{"compound": "Si6ON7", "space_group": "Pm", "system": "close pair", "method": "r²SCAN", "remark": "doubtful: it includes the strain energy of another functional's geometry", "interaction energy of the pair (negative for attraction) [eV]": -2.764}
{"compound": "YTh3P7Cl", "space_group": "P1", "system": "close pair", "method": "SevenNet-0 (machine-learned potential)", "interaction energy of the pair (negative for attraction) [eV]": 0.498}
{"compound": "Ge15P", "space_group": "R-3m", "system": "close pair", "method": "AM05", "remark": "doubtful: it includes the strain energy of another functional's geometry", "interaction energy of the pair (negative for attraction) [eV]": -0.092}
{"compound": "Bi2V2O7Cl", "space_group": "P1", "system": "far pair", "method": "r²SCAN", "remark": "doubtful", "interaction energy of the pair (negative for attraction) [eV]": -0.404}
{"compound": "Sc8Al7Au", "space_group": "Fd-3m", "system": "far pair", "method": "PBE", "remark": "doubtful", "interaction energy of the pair (negative for attraction) [eV]": 0.094}
{"compound": "ordered BSi6.5Sn7.5", "space_group": "P1", "system": "far pair", "method": "PBEsol", "remark": "doubtful: it includes the strain energy of another functional's geometry", "interaction energy of the pair (negative for attraction) [eV]": 0.014}
{"compound": "ZrSn3AsTe7", "space_group": "R-3m", "system": "middle pair", "method": "PBE", "remark": "doubtful: it includes the strain energy of another functional's geometry", "interaction energy of the pair (negative for attraction) [eV]": -0.042}
{"compound": "ordered Hf6AsS9.5Se1.5", "space_group": "P1", "system": "close pair", "method": "PBE", "remark": "doubtful: it includes the strain energy of another functional's geometry", "interaction energy of the pair (negative for attraction) [eV]": -1.037}
{"compound": "Ga7FeSe8", "space_group": "Cm", "system": "middle pair", "method": "optB88-vdW", "remark": "doubtful: it includes the strain energy of another functional's geometry", "interaction energy of the pair (negative for attraction) [eV]": 0.013}
{"compound": "Hf2Sn6PS15", "space_group": "Cm", "system": "close pair", "method": "r2SCAN+D3(BJ)", "remark": "doubtful: it includes the strain energy of another functional's geometry", "interaction energy of the pair (negative for attraction) [eV]": -0.089}
{"compound": "ordered Ge4.5Si12.5P", "space_group": "Cm", "system": "far pair", "method": "r²SCAN", "interaction energy of the pair (negative for attraction) [eV]": -0.052}
{"compound": "Zr4Nb2CN5", "space_group": "P3m1", "system": "far pair", "method": "rSCAN", "remark": "doubtful: it includes the strain energy of another functional's geometry", "interaction energy of the pair (negative for attraction) [eV]": -0.602}
{"compound": "In8RuP6As3", "space_group": "Cm", "system": "middle pair", "method": "SevenNet-0 (machine-learned potential)", "interaction energy of the pair (negative for attraction) [eV]": -0.108}
{"compound": "W9Ga2Si16", "space_group": "P1", "system": "close pair", "method": "PBE", "remark": "doubtful", "interaction energy of the pair (negative for attraction) [eV]": 0.116}
{"compound": "Si8Ge7S", "space_group": "Cm", "system": "middle pair", "method": "CHGNet 0.3.0 (machine-learned potential)", "remark": "doubtful: it relaxed to a cell whose proportions differ from the given one's by over 8%", "interaction energy of the pair (negative for attraction) [eV]": -0.005}
{"compound": "In5SiGa2Te2Se6", "space_group": "P3m1", "system": "close pair", "method": "r2SCAN+D4", "remark": "doubtful: it includes the strain energy of another functional's geometry", "interaction energy of the pair (negative for attraction) [eV]": -0.637}
{"compound": "ordered Mg0.2Cd0.4Zn0.4Te0.1S0.9", "space_group": "R3m", "system": "middle pair", "method": "r2SCAN+SOC", "remark": "doubtful: it includes the strain energy of another functional's geometry", "interaction energy of the pair (negative for attraction) [eV]": -1.034}
{"compound": "Bi7Sb", "space_group": "Pm", "system": "middle pair", "method": "PET-OMAD-S (machine-learned potential)", "remark": "doubtful: the cell, or its vacuum, may be too small for this result", "interaction energy of the pair (negative for attraction) [eV]": -0.006}
{"compound": "Ge3Sc6Sb6As2Te19", "space_group": "P31m", "system": "middle pair", "method": "rVV10", "interaction energy of the pair (negative for attraction) [eV]": -0.011}
{"compound": "Si6CN7", "space_group": "P1", "system": "middle pair", "method": "PET-OMat-S (machine-learned potential)", "interaction energy of the pair (negative for attraction) [eV]": -0.129}
{"compound": "In3Al6CN8", "space_group": "P1", "system": "close pair", "method": "r2SCAN+D4", "remark": "doubtful: it includes the strain energy of another functional's geometry", "interaction energy of the pair (negative for attraction) [eV]": -0.685}
{"compound": "ZnAg5Sb2", "space_group": "C2", "system": "far pair", "method": "PBEsol", "remark": "doubtful: the reference from which the result counts may be unsound", "interaction energy of the pair (negative for attraction) [eV]": -0.027}
{"compound": "Al2B12CN13", "space_group": "P1", "system": "middle pair", "method": "LDA", "remark": "doubtful: it includes the strain energy of another functional's geometry", "interaction energy of the pair (negative for attraction) [eV]": -0.824}
{"compound": "Zn16Ga2Se3S6Te9", "space_group": "P1", "system": "close pair", "method": "PBEsol", "remark": "doubtful", "interaction energy of the pair (negative for attraction) [eV]": -0.574}
{"compound": "Y6O8Cl", "space_group": "P1", "system": "far pair", "method": "r²SCAN", "interaction energy of the pair (negative for attraction) [eV]": 0.596}
{"compound": "Hf4S5ClSe2", "space_group": "P3m1", "system": "middle pair", "method": "r2SCAN+D3(BJ)", "interaction energy of the pair (negative for attraction) [eV]": -0.011}
{"compound": "W4PS5Se2", "space_group": "Cm", "system": "middle pair", "method": "PET-OMAD-S+D3(BJ) (machine-learned potential)", "interaction energy of the pair (negative for attraction) [eV]": 0.250}
{"compound": "Ga8GeAs7", "space_group": "P-4m2", "system": "far pair", "method": "PBEsol", "remark": "doubtful", "interaction energy of the pair (negative for attraction) [eV]": 0.223}
{"compound": "Li7ZnSi4", "space_group": "R-3m", "system": "far pair", "method": "r²SCAN", "remark": "doubtful", "interaction energy of the pair (negative for attraction) [eV]": 0.089}
{"compound": "Mo9B5P", "space_group": "Amm2", "system": "middle pair", "method": "PET-OMAD-S (machine-learned potential)", "interaction energy of the pair (negative for attraction) [eV]": -0.280}
{"compound": "Na8CdSb3", "space_group": "Cm", "system": "close pair", "method": "PBEsol", "remark": "doubtful", "interaction energy of the pair (negative for attraction) [eV]": -0.273}
{"compound": "ordered Sc4.5Al4.5SN8", "space_group": "P31m", "system": "far pair", "method": "LDA", "remark": "doubtful: it includes the strain energy of another functional's geometry", "interaction energy of the pair (negative for attraction) [eV]": -0.281}